r2SCAN gives Ba2 Li6 Mg1 O6 (space group R-3) a shear modulus of 41 GPa and a Young's modulus of 104 GPa. r2SCAN predicts that Al6 Ni1 O12 Ti1 (space group P-1) has a net magnetic moment of 0.00 μB/atom. HSE06 predicts that As4 Ga2 Mg1 Si1 (space group I-42m) has a net magnetic moment of 0.00 μB/atom. r2SCAN predicts that C7 Pb1 Sn1 Ta6 Zr3 (space group P3m1) has a density of 11.83 g/cm³, an energy above competing phases of 66 meV/atom, a cohesive energy of 7.59 eV/atom and a states at Fermi level of 0.29 per eV per atom. RPBE predicts that a (111)-oriented surface of Br3 V1 (space group Fddd) (remark: relaxed again to an a axis 12% longer than its try's) has an adsorption energy of H by RPBE of 1.09 eV. r2SCAN+rVV10 predicts that Nb4 O11 Tl2 (space group C2/c) has a calculated band gap of 2.73 eV. r2SCAN gives Ti3TaC4 (space group Pm-3m) a formation energy of -0.96 eV/atom. r2SCAN predicts that CoN (space group F-43m) has a density of 6.30 g/cm³, a cohesive energy of 4.65 eV/atom and a states at Fermi level of 0.471 per eV per atom. r2SCAN gives Hf1 N4 Zr2 (space group I-42d) an electronic permittivity by r2SCAN of 10.86. r2SCAN gives Hf1 Pd2 Ti1 (space group I4/mmm) a largest atomic moment of 0.87 μB, a magnetisation of 0.00 T, a size of the spin polarisation at Fermi level of 0.00 % and a lead of parallel spins over the best other order of -8 meV per magnetic atom. r2SCAN+rVV10 gives O4 Sc1 Ta1 (space group P2$_{1}$/c) a shear modulus of 106 GPa and a Young's modulus of 275 GPa. HSE06 gives HgAsP (space group R3m) a calculated least direct gap of 1.57 eV.